Within GW (G0W0 from PBEsol), WSe2 (space group P-6m2) is found to have a computed smallest direct gap of 2.170 eV. Experimentally, WSe2 (2H, P63/mmc) has a smallest direct gap of 1.73 eV.

Within DFT-HSE06, ordered BaCa2Si1.5Ge0.5O7 (space group Pm) is found to have a computed smallest direct gap of 5.512 eV.

C28F14S2 (space group P-1) was studied in DFT (LDA), where its computed smallest direct gap equals 1.609 eV.

C7H3F2P (space group P21/m) was studied in HSE06+D3(BJ), where its computed smallest direct gap equals 3.649 eV.

tellurobismuthite (Bi2Te3) (+2.4% uniaxial strain along [0001], other dimensions held) was studied in rVV10, where its computed smallest direct gap equals 0.322 eV. When unstrained Bi2Te3 (R-3m) is measured, the smallest direct gap is 0.18 eV.

Within DD-RSH-CAM, C7H8N4S (space group P21) (at 2 GPa) is found to have a computed smallest direct gap of 5.005 eV.

Within r2SCAN+rVV10, CoOBr (space group Pmmn) is found to have a computed smallest direct gap of 0.608 eV.

Within DFT-PBEsol, KBa2O6Br (space group R-3) (on the lattice of KBa2O6I) is found to have a computed smallest direct gap of 1.390 eV.

Cs4CuAuAs2 (space group C2/m) (on the lattice of Cs4CuAgAs2) was studied in DFT-HSE06, where its computed smallest direct gap equals 1.669 eV.

Pb3MoO6 (space group C2/m) was studied in DFT-r2SCAN, where its computed smallest direct gap equals 1.176 eV.

Within DFT-HSE06, K2GeClBr5 (space group I4mm) is found to have a computed smallest direct gap of 2.025 eV.

Ga2AsP (space group Pmc21) was studied in DD-r2SCANH, where its computed smallest direct gap equals 1.825 eV. Experiment gives GaP0.5As0.5 (alloy, F-43m) a smallest direct gap of 2.04 eV (polycrystal, 1e+17 carriers per cm³, 300 K, electroreflectance).

C14H18Br2I2N2 (space group P-1) was studied in DFT (LDA), where its computed smallest direct gap equals 2.376 eV.

ordered Ge0.5Sn0.25Si0.25O2 (space group Pmmm) (-1% uniaxial strain along [001]) was studied in DFT-HSE06, where its computed smallest direct gap equals 3.650 eV.

PbGeSi3 (space group C2/m) was studied in DFT-HSE06, where its computed smallest direct gap equals 0.737 eV.

Within DD-RSH-CAM, CTe2 (space group Pnma) is found to have a computed smallest direct gap of 2.263 eV.